Formula & Space group & Theory & Formation energy referenced to the I-4m2 phases of BeCN2 and MgCN2 [meV atom⁻¹] \\
\hline
BeMgC2N4 & C222, orthorhombic & r²SCAN & -0.719 \\
Be3MgC4N8 & I222, orthorhombic & r²SCAN & -5.336 \\